| Crystal | System | Functional | Remark | Segregation energy from the same defect in bulk CoSi2 (negative if bound) [eV] |
|---|---|---|---|---|
| diffusion of the Si vacancy along the coincidence interface of Si-terminated CoSi2(111) with Ti(0001) | matched at 7:12 surface cells, rotated by 10.9°, Ti strained by -2.2% and -2.2% | RPBE | the same calculation in r2SCAN missed its lab check; an idealized interface; metastable, as the host can rebuild around the defect; not relaxed in its magnetic state; the interface was relaxed in a higher electronic state | -0.49 |
| diffusion of the interstitial H along the Σ5 (310)[001] symmetric tilt grain boundary in fluorite CoSi2 | - | PBEsol | not checked against measurements | -0.76 |